First-principles data

Tl5Ti12C8 in P-6m2, no. 187 by r2SCAN => mean atomic volume 14.1 A^3/atom
GeMoO4 in Cmmm, no. 65 by r2SCAN+U => calculated lowest direct bandgap 1.69 eV, calculated electronic band gap Eg with SOC included 1.42 eV
ZnCuNd in Pnma, no. 62 by r2SCAN => mass per unit volume 7.62 g/cm3, E_hull (compound itself excluded from the hull) 5 meV per atom, DOS(EF) 0.59 per eV per atom
Zr2AlScN2 in P63/mmc, no. 194 by r2SCAN => magnetic moment 0.00 Bohr magnetons per atom
CuY3O6 in P-1, no. 2 by r2SCAN+U+rVV10 => mass per unit volume 5.55 g/cm3, E_hull (compound itself excluded from the hull) 31 meV per atom
W2P in P4/nmm, no. 129, (001) slab, slab: large by RPBE => RPBE adsorption energy of H 0.12 eV, RPBE adsorption energy of Cl 0.02 eV, DFT-RPBE ΔΔE_ads(H − Cl) 0.09 eV
CuThKPo3 in Cmcm, no. 63, elements: metals by r2SCAN+rVV10 (remark: another defect is cheaper) => lowest formation energy of an AB + BA antisite defect pair 2.02 eV
Sr4PtO6 in R-3c, Ag on Sr's site by r2SCAN, against HSE06's band edges => defect donor level below the conduction band edge 3.21 eV, Ag acceptor transition level relative to the VBM 1.26 eV, min(ET − EV, EC − ET) for the deepest defect level 1.26 eV